At the rev-vdW-DF2 level, Ru(chd)(CO)3 adsorbed on Al-terminated RuAl(100) precovered with 22.3 Ru per nm² (1.61 nm² cell, chd: 1,3-cyclohexadiene) (remark: the surface itself rearranges; the layer rearranges into a higher form than its reference, and a lower one may exist; an adsorbate's ring lies on the surface, and has nearly left its metal; it may split as it lands; the search may have missed a lower arrangement of the layer) shows a shortest bond from adsorbate Ru to surface Ru of 2.65 angstrom, a shortest C-Ru distance (adsorbate C, surface Ru) of 1.97 angstrom, a shortest H-Ru distance (adsorbate H, surface Ru) of 1.80 angstrom, a shortest O-Ru distance (adsorbate O, surface Ru) of 2.26 angstrom, a maximum C-C bond length within the adsorbate of 1.52 angstrom and a longest ruthenium-carbon bond length in the adsorbate of 2.26 angstrom. According to rev-vdW-DF2, Ru(CH3)Cp(CO)2 adsorbed on Ru(0001) precovered with 7.5 NH per nm² (supercell area of 1.59 nm²) (remark: the layer has a lower arrangement that the search missed) has a shortest bond from adsorbate Ru to surface Ru of 2.81 angstrom, a shortest C-Ru distance (adsorbate C, surface Ru) of 2.11 angstrom, a shortest O-Ru distance (adsorbate O, surface Ru) of 2.20 angstrom, a longest ruthenium-carbon bond length in the adsorbate of 2.39 angstrom, a maximum C-C bond length within the adsorbate of 1.45 angstrom and a C–O bond distance in the adsorbate of 1.25 angstrom.